Within HSE06 + one-dimensional multiphonon theory, Mo replacing Al in 2H-aluminum nitride (total spin moment of 0 μB in the +3 charge state and 1 μB in the +2 charge state) (remark: other routes probably dominate; the repulsion is overstated; such values missed their lab check badly, and real capture can be far faster) is found to have a direct multiphonon capture cross-section at 300 K (hole capture at charge +2) of 9.2e-24 cm², a direct multiphonon capture cross-section at 450 K (hole capture at charge +2) of 5.3e-23 cm², a direct multiphonon capture coefficient at 300 K (hole capture at charge +2) of 8.6e-17 cm³/s and an activation energy of the capture cross-section near 300 K (hole capture at charge +2) of 0.12 eV.

Within HSE06 + one-dimensional multiphonon theory, Ca on Ga's site next to P on N's site in wurtzite GaN (P63mc) (net spin 0 μB at charge +3 and 1 μB at charge +2, in a metastable form at charge +3) (remark: it has rearranged away from the named sites; one charge is never the lowest (negative U); the same atoms are lower as another defect; the repulsion is overstated; such values missed their lab check badly, and real capture can be far faster) is found to have a direct multiphonon capture cross-section at 300 K (hole capture at charge +2) of 2.5e-20 cm², a direct multiphonon capture cross-section at 150 K (hole capture at charge +2) of 4.7e-22 cm², a direct multiphonon capture cross-section at 450 K (hole capture at charge +2) of 1.6e-19 cm², a direct multiphonon capture coefficient at 300 K (hole capture at charge +2) of 2.6e-13 cm³/s and an activation energy of the capture cross-section near 300 K (hole capture at charge +2) of 0.13 eV.

Within DD-r2SCAN + one-dimensional multiphonon theory with HSE06 coupling, S on O's site next to a vacancy of O in beta-Ga2O3 (C2/m) (on the O site with 3 Ga neighbours at a mean 1.91 Å and the O site with 3 Ga neighbours at a mean 1.91 Å, net spin 0 μB at charge +2 and 1 μB at charge +1, in a metastable form at charge +2) (remark: one charge is never the lowest (negative U); one vibration describes it poorly; from an extrapolated curve; near or past the s-wave limit, so it only shows fast capture; such values missed their lab check badly, and real capture can be far faster) is found to have a direct multiphonon capture cross-section at 300 K (electron capture at charge +2) of 5.9e-12 cm².

Within r2SCAN + one-dimensional multiphonon theory with HSE06 coupling, Tc replacing Ti in rutile titania (total spin moment of 0 μB in the +3 charge state and 1 μB in the +2 charge state) (remark: depends on the cell's size; the host also self-traps holes; other routes probably dominate; such values missed their lab check badly, and real capture can be far faster) is found to have a direct multiphonon capture cross-section at 300 K (hole capture at charge +2) of 7.1e-20 cm².

Within r2SCAN + one-dimensional multiphonon theory with HSE06 coupling, N on O's site in bixbyite In2O3 (Ia-3) (net spin 1 μB at charge 0 and 0 μB at charge -1) (remark: depends on where the coupling is taken; such values missed their lab check badly, and real capture can be far faster) is found to have a direct multiphonon capture cross-section at 300 K (electron capture at charge 0) of 8.7e-21 cm².